| formula | system | method | remark | result |
|---|---|---|---|---|
| amorphous SiO2 with 4.1 OH per nm², carrying the product of O-H* + RuCpEt(CO)2 → O-Ru(C5H5)(CO)2* + C2H6 | reaction Ru(C5H5)(CO)2* + H2 → RuH(CO)2* + CpH, 1.45 nm² cell | HSE06-D3(BJ)//r2SCAN+rVV10 | not checked against measurements; one patch of a glass that a learned potential made; other bonds change too; the precursor's own reaction is doubtful; the slab has a lower form | reaction energy (from the separated reactants to the adsorbed products) 0.99 eV; desorption energy of the gaseous product 0.28 eV |
| F_i in amorphous InGaZnO4 generated with a cooling rate of 270 K/ps | charge -1, as a fluoride ion, with F bonded to Ga at 2.06 Å, In at 2.21 Å | DFT-r2SCAN | a learned potential made the glass | highest harmonic wavenumber of the defect's atoms, with the host held 337 cm-1; Bader charge of that F -0.81 e |